| Formula | System | Method | Remark | Initial-state O 1s binding energy relative to the average for oxygen in the defect-free film [eV] | Defect-induced initial-state shift in the O 1s binding energy of the same atom [eV] |
|---|---|---|---|---|---|
| am-InGaZnO4 | O atom (bonded to 3 In and 1 Ga; 2.98 Å from the defect) at an O vacancy holding one H (charge +1; as H on metal; the missing O was bonded to 1 In, 1 Ga and 1 Zn; nearest metals In at 1.9 Å, Ga at 2.3 Å, Zn at 2.4 Å, In at 2.8 Å and In at 3.4 Å) | r²SCAN | not checked against measurements; a learned potential made the glass; without the cell's charged background, about 0.2 eV higher per unit of positive charge; with the core hole its sign may differ | 0.24 | 0.23 |